First-principles data

| compound | system | method | remark | EB(C 1s) (adsorbate-free surface E_vac = 0, calibrated to one experimental line) [eV] |
|---|---|---|---|---|
| α-cristobalite SiO₂(101) slab with single (Q3) silanols at a coverage of 4.9 nm⁻² | C atom (in C10H18HfNO; bonded to 3 H and C; one of 2 alike) of the adsorbed product of the step O-Hf(C5H5)(NMe2)2* + iPrOH → O-Hf(C5H5)(NMe2)(OiPr)* + HNMe2 (earlier: HfCp(NMe2)3 binds at O-H and loses NMe2 as HNMe2), at a coverage of 0.61/nm² | r²SCAN ΔSCF on r²SCAN+rVV10 geometries | its lab check passed, but had no case like this; the product may have lower forms | 290.04 |